{"compound": "Au₃CaSn₃", "space_group": "P2₁/m", "method": "LDA", "density of states within about 0.4 eV of the Fermi level [states/eV per atom]": 0.410}
{"compound": "SrSi2-type barium disilicide", "system": "(001)-oriented surface, film thickness 5.0 Å", "method": "r²SCAN+SOC", "remark": "doubtful: it includes the strain energy of another functional's geometry", "surface energy [J/m²]": 0.74}
{"compound": "MgVSiO5", "space_group": "Cc", "system": "neutral V vacancy, 32-atom cell, from the pure elements", "method": "HSE", "remark": "doubtful: it includes the strain energy of another functional's geometry", "formation energy [eV]": 11.21}
{"compound": "Ag₇Au₂Ga₂", "space_group": "C2/m", "system": "(010)-oriented surface, film thickness 12.0 Å", "method": "vdW-DF-C09", "work function [eV]": 4.31}
{"compound": "CaLaGaSi", "space_group": "Amm2", "system": "Ge substituting for Si, 1 in 7", "method": "BEEF-vdW", "density of states within about 0.4 eV of the Fermi level [states/eV per atom]": 0.558}
{"compound": "NiO₂Te", "space_group": "R3̄m", "system": "N_O center, 1 out of 16", "method": "r²SCAN", "density of states within about 0.4 eV of the Fermi level [states/eV per atom]": 0.280, "spin polarisation near the Fermi level [%]": -22.47, "largest spin moment on one atom [μB]": 1.635}
{"compound": "YI3", "system": "La substituting for Y in a sheet, 1 in 8", "method": "vdW-DF-cx", "ionization energy [eV]": 6.59}
{"compound": "Co2Pd3Ni", "space_group": "Cm", "system": "Ga substituting for Ni, 1 in 6", "method": "HSE", "remark": "doubtful: the cells may be in different spin or electronic states, so their differences needn't come from the stated change", "net spin moment of the cell [μB]": 37.09, "largest spin moment on one atom [μB]": 2.471}